HSE06+D3 gives CO₂ phase III (-1.2% uniaxial strain parallel to [100]) a unit-cell parameter a of 5.515 angstrom, a unit-cell edge length b of 4.979 angstrom, a unit-cell parameter c of 6.586 angstrom, a crystal density of 1.617 g cm⁻³, a mean nearest-neighbor separation of 1.162 angstrom and a minimum first-shell coordination distance d_min of C of 1.162 angstrom. Experimentally, unstrained CO2 (dry ice, Pa-3) has a density of 1560 kg/m³.
r2SCAN predicts that AlGaP₂Te₄Se₄ [P1, no. 1] (+0.5% uniaxial strain parallel to [100]) has an average electron effective mass of 0.62 m₀.